Simulation summary

| Compound | Symmetry | System | Functional | Remark | Result |
|---|---|---|---|---|---|
| alpha-quartz SiO2 | P3221 | B on Si's site next to C on O's site, charge +1, C1 symmetry, local vibrational mode: the 4th highest of 4, shared by the defect's C and B, in a phonon gap | DFT (r2SCAN) | - | mode kinetic energy fraction on the defect C 0.39; mode kinetic energy fraction on the defect B 0.18; mode kinetic energy fraction on O at 1.34 Å from the defect's B 0.16; mode kinetic energy fraction on O at 1.33 Å from the defect's B 0.14; inclination to the c axis of the motion of the carbon atom in the defect 36 degrees |
| the product complex of the gas-phase ligand exchange WCl6 + AlI3 → WCl5I + AlClI2 | - | singlet | PW6B95-D3(BJ)//ωB97X-D3(BJ) | not checked against measurements | ΔH_298 with respect to the isolated reactants -68.1 kJ/mol |
| vacant O site in amorphous InGaZnO4 | - | 168-atom sample no. 6, Fermi level at the conduction band minimum, against ½O2 | HSE06 (relaxed in HSE06) | a learned potential made the glass; not checked against measurements | defect formation energy at the lowest-energy site, q = +2 2.26 eV; defect formation energy at the lowest-energy site, q = 0 2.71 eV |
| clean Ir(111) surface | - | O atom (in CO; bonded to C) of the adsorbed product of the step CoCp(CO)2 → Co(C5H5)(CO)* + CO*, coverage 0.98 per nm² | r²SCAN ΔSCF on r²SCAN+rVV10 geometries | not checked against measurements; the product may have lower forms | core-level O 1s binding-energy shift (relative to O bonded to C in gaseous CoCp(CO)2, after adding the adsorbate-free surface's work function) -3.33 eV; initial-state part of the O 1s shift (relative to O bonded to C in gaseous CoCp(CO)2, after adding the adsorbate-free surface's work function) -0.20 eV; final-state (screening) part of the O 1s shift (relative to O bonded to C in gaseous CoCp(CO)2, after adding the adsorbate-free surface's work function) -3.13 eV |
| wurtzite AlN with Zn on 16.7% of the cation sites and Zr on 16.7% of the cation sites | - | (0001) film at -1% biaxial strain, one quasi-random Al32Zn8Zr8N48 cell, single domain | DFT (r2SCAN) | not checked against measurements | piezoelectric constant e33 1.75 C/m²; piezoelectric constant e31 -0.71 C/m²; piezoelectric constant e15 -0.38 C/m²; e31,eff of a substrate-clamped thin film -1.45 C/m² |
| HfO2 with the monoclinic P21/c structure, Ca acceptors on 3.12% of the cation sublattice, O-site vacancies (1.56%) providing charge compensation | - | clamped to the polar phase's (111) plane at -1% biaxial strain, in its own lowest orientation, one quasi-random Hf31CaO63 cell | r²SCAN+rVV10 | not checked against measurements; the monoclinic phase is strongly distorted | tr(ε^S)/3 (static, relative) 21.8; low-frequency clamped dielectric constant normal to the film, long axis at about 55° and twofold axis at about 55° to the normal, normal within its acute angle 19.7; average high-frequency dielectric constant ε_∞ 4.51; minimum principal value of the static relative permittivity tensor at fixed strain 15.0; median principal value of the static relative permittivity tensor, constant strain 20.7; highest principal component of the static clamped-strain permittivity 29.7 |
| a-Al2O3 (7.2 OH/nm²) | - | reaction Ru(tmm)(CO)3 → Ru(tmm)(CO)2* + CO (Ru(tmm)(CO)3 = tricarbonyl(trimethylenemethane)ruthenium) at a full inhibitor layer of ethanol (bound by EtOH + OH* → C2H5O* + H2O; 5.4 per nm²), 1.11 nm² cell, gas at 10 Pa | transition-state theory on optB88-vdW//r²SCAN+rVV10 | not checked against measurements; from a constrained structure, not a true saddle; one patch of a glass that a learned potential made; the final products' energy is unknown; the slab has a lower form; with estimated vibrations | log10 of the net turnover frequency in s⁻¹ at 150 °C, neglecting competing reactions -52.0; log10 of the net turnover frequency in s⁻¹ at 250 °C, neglecting competing reactions -42.1; log10 of the net turnover frequency in s⁻¹ at 350 °C, neglecting competing reactions -35.4 |
| a-HfO2 surface, no adsorbates | - | etch step *HfBr + HBr(g) → *HfBr-Br + H (on 1 O) (HBr splitting its H-Br bond; once the site has reacted with 1 HBr), 1.19 nm² cell | ωB97M-V//r²SCAN+rVV10 | not checked against measurements; one patch of a glass that a learned potential made | initial-state adsorption energy E_ads (negative values indicate binding) -0.68 eV |
| Si (silicon) | - | interstitial hafnium (Hf_i), in its lowest form at each charge | hybrid DFT (HSE06) | the spin is unsure | lowest eigenvalue of the elastic dipole tensor in charge state +2, with the Fermi level at the VBM (positive for lattice expansion) 9.4 eV; middle eigenvalue of the elastic dipole tensor, charge state +2, E_F at the valence band maximum (positive for lattice expansion) 9.4 eV; largest eigenvalue of the defect force-dipole tensor at charge +2, with the Fermi level at the valence band edge (positive when the defect expands the lattice) 11.2 eV |
| CH2C(CH2)CH2O adsorbed on Ru(0001) | - | - | rev-vdW-DF2 | - | q_Bader(ads) -0.92 e; change in work function due to adsorption of one adsorbate per 1.02 nm² -0.88 eV; ω_max of the adsorbate (harmonic) 2953 1/cm |
| Σ25 (430)[001] symmetric tilt grain boundary in fcc Au | - | - | PBEsol + Landauer transport | the same calculation in r2SCAN missed its lab check; may depend on the cell's size | RA product 0.133 fΩ m²; mean electron reflection probability 10.7 %; Landauer G/A 0.8014 ×10¹⁵ S/m² |
| NO adsorbed on Si-terminated ZrSi2(021) (axes c < a < b) | - | - | rev-vdW-DF2 | the surface itself rearranges | nearest surface Si distance from adsorbate N 1.82 Å; nearest surface Zr distance from adsorbate N 2.26 Å; nearest surface Si distance from adsorbate O 1.78 Å; nearest surface Zr distance from adsorbate O 2.29 Å; adsorbate N–O bond length 1.55 Å |
| clean W(110) surface | - | reaction Ru(EtCp)2 → Ru(EtCp)* + EtCp* (Ru(EtCp)2 = bis(ethylcyclopentadienyl)ruthenium), 1.13 nm² cell | optB88-vdW//r²SCAN+rVV10 | not checked against measurements | reaction energy with the products still adsorbed, referenced to the separated reactants -3.67 eV |
| gaseous AlH(nPr) | - | name: hydrido(propyl)aluminium | ωB97M-V//ωB97X-D3(BJ) | - | IP_ad 6.08 eV |
| R3m InGaZnO4 with 11.1% of the Ga atoms replaced by Nb (1.4×10²¹ cm⁻³) | - | crystal with Ga and Zn in separate layers, periodic array of neutral dopants, at the undoped r2SCAN lattice, site symmetry m, no spin-orbit coupling | HSE06 on r²SCAN geometries | not checked against measurements; another form is close in energy, and other methods may prefer it | band velocity at the Fermi surface normalized to the undoped band's (corrected for the dopant array's band folding) 0.99; unfolded spectral weight at the Fermi level 95 %; contribution of niobium orbitals to the band on the Fermi surface (FS) 2.6 %; projected weight of the undoped band on the atom to be replaced, at the Fermi surface 1.8 % |
| the aqueous cleavage of the P-O bond of PO(OH)2-OSi(OH)3 (a cluster model of phosphosilicate glass) by HF2⁻ | - | 3 further explicit waters, etchant at 1 mol/L, associative path | ωB97M-V/SMD//B3LYP-D4 | this method missed its lab check | Gibbs free energy barrier at 25 °C (largest rise from the reactants or any preceding minimum) 101.3 kJ/mol; log10 of the per-bond transition state theory rate in s⁻¹ at 25 °C in 1 M etchant -5.0; common logarithm of the per-bond second-order rate constant k_2 in L mol⁻¹ s⁻¹ (Eyring theory, 25 °C, infinite dilution) -0.4 |
| amorphous oxide with a metal composition of In:Ga:Zn = 3:1:2 | - | O atom (neighbours Zn at 2.01 Å (which has 4 O), In at 2.14 Å (5 O), In at 2.21 Å (6 O), In at 2.23 Å (5 O)), defect-free, quenched sample 4 | r²SCAN ΔSCF | not checked against measurements; a learned potential made the glass | ΔBE(O 1s) relative to the O mean in the defect-free film 0.27 eV |
| H2S on hydroxylated m-ZrO2 (-111) with 2.3 on-top OH, 2.3 bridging OH and 2.3 co-adsorbed H2O molecules per nm² | - | coverage 0.75 per nm², intact | r²SCAN+rVV10 | - | total Bader charge summed over the adsorbate atoms, net of nuclear charge 0.06 e; adsorption-induced vacuum level shift -0.27 eV |
| Pt2LuSi2 | I4/mmm | r2SCAN structure | LAK + Boltzmann transport with a constant relaxation time | the same calculation in r2SCAN missed its lab check on Hall coefficients for a constant mean free path; a component's sign depends on the scattering that is assumed | ordinary Hall coefficient R_0 at 295 K in a weak field parallel to a (negative for electron-like carriers) 1.63 ×10⁻¹⁰ m³/C; ordinary weak-field Hall coefficient at 295 K with the field along the c axis (negative for electron-like carriers) -0.921 ×10⁻¹⁰ m³/C; low-field ordinary Hall constant at 295 K, averaged over field directions (positive if hole-like) 0.781 ×10⁻¹⁰ m³/C |
| gas-phase reaction SnMe3(NH2) → SnMe2(NH2) + Me | - | - | PBE0-D3(BJ) | - | enthalpy of bond dissociation at 298 K 271.5 kJ/mol; entropy change of the reaction at 298 K and 1 bar 151 J/(mol K) |
| F⁻-induced Si–H bond scission in the SiGe model cluster Si(GeH3)2(OH)–H in water | - | 3 further explicit waters, etchant at 1 mol/L, associative path | LC-ωPBE-D3(BJ)/SMD//B3LYP-D4 | this method missed its lab check; in ωB97M-V/SMD it lies below a neighboring minimum, so is no barrier from that side | Gibbs energy ΔG of transition state 3 (involving 2 hydrogen transfers) at 25 °C referenced to the reactants at infinite separation 92.0 kJ/mol |
| Mo | Im-3m | free-standing 0.67 nm thick (110) film, 3 atomic layers, with 7.1 N atoms/nm² adsorbed in an ordered layer on the top face | DFT (r2SCAN) | this method missed its lab check on elements' work functions | electron work function W, mean of the top and bottom sides 5.09 eV |
| β-silicon carbide | - | substitutional germanium on the carbon site (Ge_C), charge +2, 2 unpaired electrons, no free-carrier scattering | PBEsol (partly with r²SCAN force constants) + T-matrix and Boltzmann transport | the same calculation in r2SCAN missed its lab check on dopants that give free carriers; the defect's scattering is probably a little low; leaves out scattering by the defect's spin or reorientation; may not be converged in the phonon mesh; rough, as it's largely extrapolated to long waves; rough, as its electronic state depends on the k-points | phononic thermal conductivity at room temperature with 1 × 10²¹ defects per cubic centimetre 63.7 W/m·K |
| clean CoSi2(111) with the surface stacking sequence Si/Co/Si | - | Cl atom (in Cl3Hf; bonded to Hf) of reacted HfCl4 (split into Cl3Hf (on Co and Si) and Cl (on Co and Si)), coverage 0.91 per nm² | r²SCAN on r²SCAN+rVV10 geometries | other products may be lower | atoms-in-molecules (AIM) charge on Cl in the ground state -0.59 e; Cl Bader charge (core-hole state, incl. hole charge) 0.04 e; number of electrons gained by the adsorbate on core-hole formation from Bader analysis, which overestimates the charge transfer 0.67 |
| Al(N(CH3)2)3I on Al-terminated Al3Ta(110) | - | - | rev-vdW-DF2 | this method missed its lab check | formation energy (reference states: Al(s), CH4(g), NH3(g), HI(g), H2(g)) 0.83 eV |
| the second transition state in the aqueous cleavage of the Ge-O bond of Ge(OH)2F-OGe(OH)3 (a cluster model of GeO2) by water | - | 3 further explicit waters, in pure water, associative path; at this point: H transfer | ωB97M-V/SMD//B3LYP-D4 | - | Wiberg index of the scissile Ge–O bond to the leaving group 0.69; IAO-derived charge of the germanium center 1.77 e; IAO partial charge of the leaving oxygen atom -0.94 e |
| pseudomorphic V film on Rh(111) | - | - | DFT-PBEsol | the same calculation in r2SCAN+rVV10 missed its lab check on wetting | incremental formation energy per atom of layer 1 vs. unstrained bulk metal (negative values indicate wetting) -0.05 eV; energy change per atom on transferring metal from its unstrained bulk to monolayer 2 -0.15 eV; energy change per atom on transferring metal from its unstrained bulk to monolayer 3 0.14 eV; difference in surface energy between the 1 ML-covered and clean substrate, film atoms referenced to the bulk metal -0.12 J m⁻²; overlayer-to-subsurface energy difference per atom, E_sub − E_surf, for the first ML capped by one substrate layer -1.11 eV |
| beta-silicon nitride | - | substitutional arsenic on the nitrogen site (As_N), on the N site with 3 Si neighbours at a mean 1.74 Å, net spin 0 μB at charge 0 and 1 μB at charge -1 | hybrid DFT (HSE06) | one charge is never the lowest (negative U) | transition level ε(0/-) measured from the VBM 5.26 eV; transition level ε(0/-) measured down from the CBM 0.51 eV |
| MgO (magnesium oxide) | - | interstitial chlorine (Cl_i), with the pure elements as reservoirs | hybrid DFT (HSE06) | a lower state may be missing; not checked against measurements | formation energy (charge -1, Fermi level at VBM) 12.63 eV |
| hafnon (hafnium silicate) | - | silicon vacancy (V_Si), net spin 2 μB at charge -2 and 1 μB at charge -3 | hybrid DFT (HSE06) | one charge is never the lowest (negative U); the spin is unsure; the carrier changes its orbital on the way; such barriers missed their lab check, and real ones can be far lower | Marcus barrier for electron capture in charge state -2 1.59 eV; Marcus barrier for hole capture in charge state -3 0.28 eV |
| TiN (titanium nitride) | Fm-3m | fluorine trapped by the titanium vacancy | DFT (r2SCAN) | not checked against measurements | log10 of the vacancy concentration per host atom required to trap 50% of the F at 100 °C -27.6; log10 of the vacancy concentration per host atom required to trap 50% of the F at 400 °C -15.8; log10 of the vacancy concentration per host atom required to trap 50% of the F at 800 °C -10.4 |